Computed values

When Al(N(CH3)2)(Me-amd) adsorbed on Al/Sc-terminated Al3Sc(111) (Me-amd: N,N'-dimethylacetamidinate) is calculated with rev-vdW-DF2, the intra-adsorbate C–C bond length is 1.49 Å.

We ran rev-vdW-DF2 on CH3CH2CH2CH3/Ni(111) and found that its intra-adsorbate C–C bond length is 1.52 Å.

We ran rev-vdW-DF2 on CH3CH2CH3 adsorbed on Ru(0001) and found that its intra-adsorbate C–C bond length is 1.52 Å.

When C6H6/Cu(111) is calculated with rev-vdW-DF2, the intra-adsorbate C–C bond length is 1.40 Å.

When Al(N(CH3)2)(Me-amd) adsorbed on Al/Ir-terminated IrAl(110) (Me-amd: N,N'-dimethylacetamidinate) is calculated with rev-vdW-DF2, the intra-adsorbate C–C bond length is 1.49 Å.

When the Rh(CH3NC(CH3)NCH2) surface species on RhAl(110) whose outermost layer consists of Al and Rh atoms is calculated with rev-vdW-DF2, the intra-adsorbate C–C bond length is 1.50 Å.

We ran rev-vdW-DF2 on cyclo-[CH2CH2CH2CH2CH2CH2] on Al-terminated RuAl(100) and found that its intra-adsorbate C–C bond length is 1.53 Å.

When Ti(C2H5)I3/Al3Ti(110) (Al-terminated) is calculated with rev-vdW-DF2, the intra-adsorbate C–C bond length is 1.54 Å and the longest Ti-I bond length in the adsorbate is 2.92 Å.

When CH3CH2CH3/Al3Ta(110) (Al-terminated) is calculated with rev-vdW-DF2, the intra-adsorbate C–C bond length is 1.53 Å.

We ran rev-vdW-DF2 on CH3CH2CH2CH3/Pt(111) and found that its intra-adsorbate C–C bond length is 1.52 Å.

We ran rev-vdW-DF2 on the CH3CH(CH3)CH3 adsorbate on the N/Ti-terminated TiN(100) facet and found that its intra-adsorbate C–C bond length is 1.53 Å.